{"compound": "hexagonal Y2O2S", "space_group": "P-3m1", "method": "DD-r²SCANH with spin-orbit coupling", "minimum direct energy gap less the fundamental gap with the dielectric-dependent hybrid DD-r²SCANH [eV]": 0.24}
{"compound": "Al1 C1 N1 Si1", "space_group": "P3m1", "method": "DD-r²SCANH", "minimum direct energy gap less the fundamental gap with the dielectric-dependent hybrid DD-r²SCANH [eV]": 0.99}
{"compound": "Cu2GaAlTe4", "space_group": "I-4", "method": "DD-r²SCANH with spin-orbit coupling", "minimum direct energy gap less the fundamental gap with the dielectric-dependent hybrid DD-r²SCANH [eV]": 0.14}
{"compound": "O9 Si3 Y2", "space_group": "P63/mcm", "method": "DD-r²SCANH with spin-orbit coupling", "minimum direct energy gap less the fundamental gap with the dielectric-dependent hybrid DD-r²SCANH [eV]": 0.19}
{"compound": "Sr2P2S6", "space_group": "P21/c", "method": "DD-r²SCANH with spin-orbit coupling", "minimum direct energy gap less the fundamental gap with the dielectric-dependent hybrid DD-r²SCANH [eV]": 0.00}
{"compound": "ordered Mg0.25Zn0.75Te", "space_group": "Pmn21", "method": "DD-r²SCANH with spin-orbit coupling", "minimum direct energy gap less the fundamental gap with the dielectric-dependent hybrid DD-r²SCANH [eV]": 0.00}
{"compound": "Al2 O7 Si2", "space_group": "C2/m", "method": "DD-r²SCANH", "minimum direct energy gap less the fundamental gap with the dielectric-dependent hybrid DD-r²SCANH [eV]": 0.00}
{"compound": "NdBrF2", "space_group": "P21/m", "method": "DD-r²SCANH", "remark": "4f levels left out", "minimum direct energy gap less the fundamental gap with the dielectric-dependent hybrid DD-r²SCANH [eV]": 0.00}